r²SCAN+rVV10 gives a surface O atom (bonded to Si, and to Si of the adsorbate; 0.4 Å below the adsorbate-free surface's top heavy atom) beside the adsorbed product of the step O-H* + SiMe3(OEt) → O-SiMe2(OEt)* + CH4 on OH-terminated amorphous SiO2 (4.1 OH nm⁻²) (adsorbed at a surface density of 0.69 × 10¹⁴ per cm²) (remark: one small patch, and a learned potential made the glass; the surface is metastable, as it has a lower form; the product may have lower forms) a d(O–Si) of 1.60 Å and a surface–adsorbate O–Si bond length of 1.65 Å.